Calculated properties

We ran GGA-PBEsol on trigonal Ca2CdO3 (space group P-3m1, No. 164) and found that its static k value is 16.4.